DFT results

1. gaseous Ta(NMe2)2, name: bis(dimethylamido)tantalum: ωB97M-V//ωB97X-D3(BJ) electronic energy of the S = 3/2 state relative to the S = 1/2 state 0.43 eV
2. GaV2C in P63/mmc: r²SCAN+SOC (remark: not checked against measurements) ρ₀λ product along a (constant mean free path approximation) 9.91 ×10⁻¹⁶ Ω m², product of bulk resistivity and electron mean free path for current along c, with constant mean free path 19.7 ×10⁻¹⁶ Ω m², product of bulk resistivity and electron mean free path, averaged over current directions, with constant mean free path 11.9 ×10⁻¹⁶ Ω m²
3. In-Ga-Zn oxide (amorphous, 1:3:6 metal atomic ratio), Zn atom (neighbours O at 1.88, 1.89, 1.92 and 2.11 Å; nearest metal Ga at 2.95 Å; 2.75 Å from the defect) at an O vacancy (charge +2; the missing O was bonded to 1 Ga and 3 Zn; nearest metals Zn at 2.0 Å, Zn at 2.5 Å, Zn at 2.7 Å, Ga at 2.8 Å and Ga at 3.1 Å): HSE06 ΔSCF on r²SCAN geometries (remark: not checked against measurements; a learned potential made the glass; includes a lasting rearrangement of the glass; without the cell's charged background, about 0.2 eV higher per unit of positive charge) Zn 2p XPS binding energy shift vs. the mean over Zn atoms in the defect-free film -0.56 eV
4. non-crystalline In-Ga oxide of metal composition In:Ga = 1:1, O atom (neighbours Ga at 1.83 Å (which has 4 O), In at 2.14 Å (4 O), In at 2.17 Å (6 O); 2.18 Å from the defect) at an O vacancy (charge +2; the missing O was bonded to 1 In and 2 Ga; nearest metals Ga at 2.3 Å, Ga at 2.3 Å, Ga at 2.6 Å, Ga at 2.8 Å and In at 3.1 Å): HSE06 ΔSCF on r²SCAN geometries (remark: not checked against measurements; a learned potential made the glass; without the cell's charged background, about 0.2 eV higher per unit of positive charge) O 1s XPS binding energy shift vs. the mean over O atoms in the defect-free film 0.49 eV
5. aqueous conversion of [Te(OH)3(H2O)2]⁺ (distorted square pyramidal, singlet) to [Te(OH)3(H2O)]⁺ (seesaw, singlet), water in the balanced reaction taken as liquid: LC-ωPBE-D3(BJ)/SMD//B3LYP-D4 with no outer waters (remark: not checked against measurements) Gibbs energy change under standard-state conditions at 25 °C -4.3 kJ mol⁻¹
6. N on O's site in amorphous In-Ga-Zn oxide (In:Ga:Zn = 2:1:3), at an O site originally bonded to Zn at 1.94 Å, Zn at 1.97 Å, In at 2.12 Å, In at 2.27 Å, Fermi level at the conduction band minimum, against ½N2 and ½O2: HSE06 (remark: a learned potential made the glass; not checked against measurements, and a related check on crystals missed; a single hole may be bound too weakly; one site in one model) formation energy in charge state 0 4.87 eV
7. monoclinic ZrO2 in P21/c, La on Zr's site, charge +1, spin 1, about C1 symmetry, nucleus: Zr with 7 O at 2.01 to 2.35 Å, 2.13 Å from the atom with the most spin: DD-PBE0 on HSE06 geometries (remark: a lower, rearranged state exists; the isotropic part is numerically unsure by about 3 MHz; the isotropic part lacks core polarization) ⁹¹Zr Fermi contact term A_iso 6.77 MHz
8. amorphous SiCN:H with a hydrogen content of 21 at.% (simulation cell Si46N32C26H28), reaction Si-C + NH3 → Si-NH2 + H-C of one molecule with one Si-C bond, for one representative 1.88 Å Si–C bond, attacked Si coordinated by 2 N and 2 C, leaving C by 1 H and 3 Si, at 109°, 114° and 116° to the breaking bond: rev-vdW-DF2 on r²SCAN+rVV10 geometries (remark: barely checked against measurements; the glass is a bond-switching model; this glass's gap and easiest reactions may be those of defects; probably about 0.2 eV too low, to judge by coupled cluster on molecules) energy of the transition state with respect to the separated reactants (free molecule and glass) 1.18 eV, activation barrier ΔE‡ referenced to the molecule's most stable precursor state at the bond 1.80 eV
9. reaction CH3C(CH)C(CH3)CHO* + O* → CH3C(C)C(CH3)CHO* + OH* on the Ru(10-15) surface: optB88-vdW//rev-vdW-DF2 (remark: not checked against measurements) reaction energy relative to isolated adsorbed species, without coadsorbate interactions -0.21 eV
10. reaction Ti(Cp)* + H* → Ti* + CpH* on Si-terminated TiSi(210) (axes b < c < a): harmonic transition-state theory on r²SCAN+rVV10//rev-vdW-DF2 (remark: the same calculation in rev-vdW-DF2 missed its lab check on barriers; only an estimate, as no saddle converged) log10 of the reverse rate constant in s⁻¹ at 300 °C, per site at unit coverages 8.2
11. I(ads) layer on Ni/Si-terminated NiSi(010) (unit cell with b < a < c), slab cell with a surface area of 1.16 nm²: rev-vdW-DF2 (remark: not checked against measurements) mean formation energy per adsorbate at 0.9 per nm², against I2(g) -1.58 eV, mean formation energy per adsorbate at 1.7 per nm², against I2(g) -1.58 eV, mean formation energy per adsorbate at 2.6 per nm², against I2(g) -1.60 eV, mean formation energy per adsorbate at 3.5 per nm², against I2(g) -1.59 eV, mean formation energy per adsorbate at 4.3 per nm², against I2(g) -1.58 eV, mean formation energy per adsorbate at 5.2 per nm², against I2(g) -1.56 eV
12. aqueous cleavage of the Si-N bond of Si(NH2)2-NH in the ring Si(NH2)2NH(SiH2NH)2 (a cluster model of silicon nitride) by HF with H3O⁺, 3 additional explicit water molecules, 1 M preassociated etchant, associative pathway: LC-ωPBE-D3(BJ)/SMD//B3LYP-D4 (remark: this method missed its lab check; the change with temperature is unreliable; probably overstates the barrier, as another protonated group would leave first; another path, with a much lower barrier, may be taken instead; ωB97M-V's Si-N barriers are far below those from measured etch rates) log₁₀(k_TST/s⁻¹) per bond (80 °C, [preassociated etchant] = 1 M) 8.7
13. gas-phase dissociative ionization e⁻ + α-terpinene → C7H9 (SMILES CC1=CC=[C]CC1) + iPr⁺ + 2 e⁻, parent molecule: 1-isopropyl-4-methyl-1,3-cyclohexadiene: CCSD(T)//ωB97X-D3(BJ) thermodynamic threshold (T = 0 K) 11.70 eV
14. Li2Rh3B2 in Pbam, r2SCAN structure, axes c < a < b: r²SCAN+SOC + Boltzmann transport with a constant mean free path (remark: not checked against measurements) transverse orbital magnetoresistance Δρ/ρ at Bλ = 100 T nm (averaged over three axes) 2.2 %, transverse orbital magnetoresistance Δρ/ρ at Bλ = 1000 T nm (averaged over three axes) 50 %, orbital LMR at B × MFP = 100 T nm (mean of three axes) 0.30 %, orbital LMR at B × MFP = 1000 T nm (mean of three axes) 5.6 %
15. InGaZnO4 (amorphous, quench rate = 270 K/ps), O atom (neighbours Zn at 1.88 Å (which has 3 O), In at 2.04 Å (3 O), In at 2.08 Å (5 O); 2.81 Å from the defect) at an O vacancy holding one H (charge 0; as H on metal; the missing O was bonded to 1 In, 1 Ga and 2 Zn; nearest metals Ga at 1.9 Å, Zn at 2.4 Å, Zn at 2.5 Å, In at 2.9 Å and Ga at 3.4 Å): LAK on r²SCAN geometries (remark: a learned potential made the glass; this form is never the stable one in HSE06) s-orbital spin population in the atom's PAW sphere 0.004 electrons, p contribution to the atom's net spin in its projector augmented-wave (PAW) sphere 0.050 electrons
16. (10-10) face of β-Si3N4, initially adsorbate-free, following HF uptake of 0.8 molecules/nm², 1.32 nm² slab cell: HSE06//r²SCAN+rVV10 (remark: a rebuilt layer, which a real surface needn't reach) valence band edge of the top half of the slab, referenced to the vacuum level -5.88 eV, conduction band minimum of the slab's upper half relative to vacuum -2.92 eV
17. ScAl3 in Pm-3m, randomly distributed N interstitials, concentration of 12.0 per 100 host sites: PBEsol root mean square deviation (RMSD) of atomic positions from the lattice sites 0.09 angstrom, largest principal strain against the perfect crystal at equal volume (in any cell, uncertain by up to 2 points) 0.7 %, average number of Al neighbors per interstitial atom 4, average number of Sc neighbors per interstitial atom 2
18. (100) face of bare copper, ordered monolayer of the amine C8H19N (R-NH2 → RNH2*, R = octyl), Γ = 3.94 molecules nm⁻², 1/cell: rev-vdW-DF2 (remark: this kind of calculation missed its lab check) coating thickness t (highest atom of the surface before coating to highest atom of the monolayer, H ignored) 8.8 angstrom
19. H-terminated Si(100)-(2×1) (one H per dimer atom), surface Si atom (bonded to 3 Si, and to O and Ru of the adsorbate; 1.2 Å below the adsorbate-free surface's top heavy atom) beside reacted RuO4 (split into O2Ru (on Si) and 2 × O (on Si)), coverage = 0.85/nm2: PBEsol ΔSCF on r²SCAN+rVV10 geometries (remark: its lab check passed, but had no case like this; other products may be lower) Si 2p3/2 core-level binding energy (CLBE, from the surface's pre-adsorption vacuum level, aligned to one measured peak) 104.84 eV, binding energy offset of the silicon 2p3/2 photoemission peak from the substrate's own peak 0.85 eV
20. SiCl3CH3(ads) on W(110): rev-vdW-DF2 (remark: this method missed its lab check on binding energies) harmonic Gibbs free energy of adsorption at 10 Pa and 200 °C 0.58 eV, harmonic Gibbs free energy of adsorption at 10 Pa and 300 °C 0.82 eV, harmonic Gibbs free energy of adsorption at 10 Pa and 400 °C 1.06 eV
21. gas-phase protolysis Ru(C2H5)Cp(CO)2 + HCOOH → Ru(C2H5)(HCOO)(CO)2 + CpH: transition-state theory with Eckart tunneling on ωB97M-V//ωB97X-D3(BJ) (ωB97X-V for some structures) (remark: this method missed its lab check on rates) log10 k_HPL at 100 °C (k in cm³/molecule/s) -34.6, log10 k_HPL at 200 °C (k in cm³/molecule/s) -30.5, log10 k_HPL at 300 °C (k in cm³/molecule/s) -27.8, log10 k_HPL at 400 °C (k in cm³/molecule/s) -25.9
22. m-HfO2, fluorine-for-oxygen substitution complexed with a tin-for-hafnium substitution, lowest-energy configuration for each charge state: DD-r²SCAN (remark: not checked against measurements) charge-state +1 relaxation volume, Fermi level pinned to the valence band edge -1.2 Å^3, relaxation volume in charge state +1 with the Fermi level at the conduction band minimum 0.0 Å^3, dΔE_f/dε for (001) in-plane biaxial strain (positive in tension), q = +1, ε_F = 0 at the VBM 47 meV/%, first derivative of the defect formation energy with respect to tensile strain, [100] uniaxial stress, q = +1, Fermi level pinned at the top of the valence band 46 meV/%
23. methylated amorphous SiO2 (a model of SiOCH), with 2.8 Si-CH3 and 1.4 OH per nm², HCOOH adsorbed, 1.45 nm² cell: rev-vdW-DF2//r²SCAN+rVV10 (remark: not checked against measurements; one patch of a glass that a learned potential made; the slab may have a lower form) E_ads of the molecule (negative = bound) -0.73 eV
24. rocksalt TiN in Fm-3m, migration of the W_Ti–V_Ti pair, path: the lowest for long-range travel: r2SCAN (remark: not checked against measurements) diffusion barrier 4.43 eV
25. cubic Y2O3 in Ia-3, interstitial Al: HSE06 (remark: a lower state may be missing; this method missed its lab check) most positive stable charge state 3 e
26. N at the Σ5 (310)[001] symmetric tilt grain boundary in bcc Mo, interstitial impurity, 6.37 impurity atoms per nm²: r2SCAN d_min(N-Mo) 2.04 angstrom, Bader charge q_B of the N impurity -1.49 e, GB expansion along the plane normal, referenced to the clean GB 0.15 angstrom
27. O₂Si≡Si• centre near the SiO2/Si(110) interface, 1.4 Å into the amorphous SiO2 from interface 1, total charge 0, reaction: Si• + NH3 → Si-NH2 + H: r²SCAN + harmonic transition-state theory (remark: one path at one site in one model; the released atom ends up bonded, not free; an end point may not be fully relaxed; more than one step, with one saddle converged; only H's modes are counted; no tunnelling; not checked against measurements) KIE (k_H/k_D) of the forward reaction at 125 °C 1.5, KIE (k_H/k_D) of the forward reaction at 400 °C 1.4
28. pristine GaAs (110) facet, C atom (bonded to 3 H and Si; one of 3 alike) of intact adsorbed SiMe3(NMe2), coverage = 0.74/nm2: PBEsol ΔSCF on r²SCAN+rVV10 geometries (remark: not checked against measurements) C 1s core-level shift relative to C bonded to 3 H and one Si in gas-phase SiMe3(NMe2) -0.19 eV
29. reaction Ir(C2H4)2Cp(g) + 1/4 CH3OH(g) → Ir(s) + CpH(g) + 2 C2H4(g) + 1/4 CO(g): r²SCAN+rVV10//rev-vdW-DF2 (remark: this method missed its lab check, putting depositions too far uphill) ZPE-uncorrected reaction energy (electronic energies only) 0.50 eV, Δ_rG at 200 °C, p_i = 1 bar for every gas -1.16 eV, Δ_rG at 300 °C, p_i = 1 bar for every gas -1.48 eV, Δ_rG at 400 °C, p_i = 1 bar for every gas -1.79 eV
30. wurtzite GaN in P63mc, Si on Ga's site next to a vacancy of Ga, charge +1, spin 3/2, about C1 symmetry: PBEsol on HSE06 geometries (remark: a state with opposed spins is lower; the ground state is unsure) integrated spin density summed over all Ga sites 0.01 electrons, integrated spin density summed over all N sites 2.99 electrons, integrated spin density summed over all Si sites 0.00 electrons
31. β-YF3, tin-for-yttrium substitution: r2SCAN unpaired electron count at charge +1 0.0, unpaired electron count at charge -1 0.0, unpaired electron count at charge -2 1, unpaired electron count at charge -3 0.0, on-site magnetic moment of Sn in the -2 charge state, integrated over the PAW sphere 0.37 μB
32. Sc-doped wurtzite AlN with Sc on 29.2% of cation sites, stress-free, Al34Sc14N48 SQS supercell, one configuration, monodomain: LDA d33 23.0 pm/V, d31 -8.4 pm/V, d15 -2.8 pm/V, effective thin-film piezoelectric constant d33,f, clamped in plane, along c 12.08 pm/V